amorphous InGaZnO4, O atom (bonded to 2 Ga and 1 Zn; 3.66 Å from the defect) at interstitial H (charge -1; as a hydroxyl; nearest metals Ga at 2.4 Å, Ga at 2.5 Å, Zn at 2.8 Å, Ga at 2.9 Å and Ga at 3.1 Å) by LAK on r2SCAN geometries (remark: such values missed their lab check; a learned potential made the glass; metals trap two of the electrons, and in HSE06 such forms are almost never as stable as charge +1) -> quadrupole coupling C_Q of ¹⁷O 5.31 MHz
low quartz (silica), Li$_{\mathrm{i}}$ defect, charge +1, atom: Si with 4 O at 1.59 to 1.64 Å and 1 Li at 2.55 Å, 2.6 Å from the defect by HSE06 ΔSCF on r2SCAN geometries (remark: such values missed their lab check; the frozen core may make Si's shifts 10 to 20% too large) -> core-level Si 2p binding-energy shift (relative to the perfect crystal) 1.22 eV